According to r2SCAN, Bi<sub>2</sub>MgPd<sub>2</sub>Zr (space group I-42d) (remark: without LO-TO splitting) has a highest phonon wavenumber at q = 0 (without LO–TO splitting) of 199 cm⁻¹. At the r2SCAN level, Ba2InRuO6 (space group Fm-3m) (remark: without LO-TO splitting) shows a highest phonon wavenumber at q = 0 (without LO–TO splitting) of 761 cm⁻¹. According to r2SCAN, O<sub>6</sub>Sb<sub>2</sub>Sr (space group P6<sub>3</sub>/mcm) (remark: without LO-TO splitting) has a highest phonon wavenumber at q = 0 (without LO–TO splitting) of 688 cm⁻¹. At the r²SCAN+rVV10 level, Ba4TeSeI2 (space group P2/m) (remark: without LO-TO splitting) shows a highest phonon wavenumber at q = 0 (without LO–TO splitting) of 134 cm⁻¹. According to r²SCAN+U, BaMn<sub>2</sub>O<sub>8</sub>P<sub>2</sub> (space group R-3) (remark: without LO-TO splitting) has a highest phonon wavenumber at q = 0 (without LO–TO splitting) of 1170 cm⁻¹. At the r²SCAN+U level, MgO<sub>7</sub>V<sub>3</sub> (space group Pnma) (remark: without LO-TO splitting) shows a highest phonon wavenumber at q = 0 (without LO–TO splitting) of 1070 cm⁻¹. At the r2SCAN level, B11 CuTi (remark: without LO-TO splitting) shows a highest phonon wavenumber at q = 0 (without LO–TO splitting) of 312 cm⁻¹. At the r2SCAN level, Pd5Cu5B2 (space group F-43m) (remark: without LO-TO splitting) shows a highest phonon wavenumber at q = 0 (without LO–TO splitting) of 568 cm⁻¹. At the r2SCAN level, MgNiGe (space group Pnma) (remark: without LO-TO splitting) shows a highest phonon wavenumber at q = 0 (without LO–TO splitting) of 285 cm⁻¹. At the r2SCAN level, B<sub>2</sub>BaSe<sub>6</sub>Si (space group P1) (remark: without LO-TO splitting) shows a highest phonon wavenumber at q = 0 (without LO–TO splitting) of 625 cm⁻¹. At the r2SCAN level, M-O<sub>4</sub>TaTb (remark: without LO-TO splitting) shows a highest phonon wavenumber at q = 0 (without LO–TO splitting) of 821 cm⁻¹. According to r2SCAN, langasite-type Ba<sub>3</sub>Ga<sub>3</sub>NbO<sub>14</sub>Si<sub>2</sub> (remark: without LO-TO splitting) has a highest phonon wavenumber at q = 0 (without LO–TO splitting) of 998 cm⁻¹. At the r²SCAN+rVV10 level, C<sub>18</sub>H<sub>20</sub>CoN<sub>4</sub>O<sub>6</sub> (space group P-1) (remark: without LO-TO splitting) shows a highest phonon wavenumber at q = 0 (without LO–TO splitting) of 3532 cm⁻¹. According to r²SCAN+rVV10, BaS<sub>4</sub>SnZn (space group Fdd2) (remark: without LO-TO splitting) has a highest phonon wavenumber at q = 0 (without LO–TO splitting) of 388 cm⁻¹. At the r2SCAN level, B<sub>2</sub>Ca<sub>3</sub>S<sub>6</sub> (space group C2/c) (remark: without LO-TO splitting) shows a highest phonon wavenumber at q = 0 (without LO–TO splitting) of 893 cm⁻¹. According to r2SCAN, AsO<sub>6</sub>SrTa (space group P312) (remark: without LO-TO splitting) has a highest phonon wavenumber at q = 0 (without LO–TO splitting) of 768 cm⁻¹. According to r2SCAN, Ge<sub>3</sub>Mg<sub>2</sub>O<sub>8</sub> (space group C2/m) (remark: without LO-TO splitting) has a highest phonon wavenumber at q = 0 (without LO–TO splitting) of 770 cm⁻¹. At the r²SCAN+rVV10 level, AuO<sub>4</sub>S (space group Pbca) (remark: without LO-TO splitting) shows a highest phonon wavenumber at q = 0 (without LO–TO splitting) of 1330 cm⁻¹. According to r2SCAN, LaO<sub>3</sub>Sc (space group R-3c) (remark: has imaginary modes; without LO-TO splitting) has a highest phonon wavenumber at q = 0 (without LO–TO splitting) of 696 cm⁻¹. At the r²SCAN+rVV10 level, Rb2AgBr3 (space group Pnma) (remark: without LO-TO splitting) shows a highest phonon wavenumber at q = 0 (without LO–TO splitting) of 149 cm⁻¹. At the r2SCAN level, Ni2TiIn (space group Fm-3m) (remark: without LO-TO splitting) shows a highest phonon wavenumber at q = 0 (without LO–TO splitting) of 226 cm⁻¹. According to r2SCAN, AsBi<sub>2</sub>Mg<sub>6</sub>N (space group Fm-3m) (remark: has imaginary modes; without LO-TO splitting) has a highest phonon wavenumber at q = 0 (without LO–TO splitting) of 490 cm⁻¹. According to r2SCAN, NbO<sub>8</sub>Se<sub>2</sub>Y (space group Cmce) (remark: has imaginary modes; without LO-TO splitting) has a highest phonon wavenumber at q = 0 (without LO–TO splitting) of 951 cm⁻¹. At the r²SCAN+U level, KMnCl<sub>3</sub>·2H<sub>2</sub>O (space group P-1) (remark: without LO-TO splitting) shows a highest phonon wavenumber at q = 0 (without LO–TO splitting) of 3560 cm⁻¹.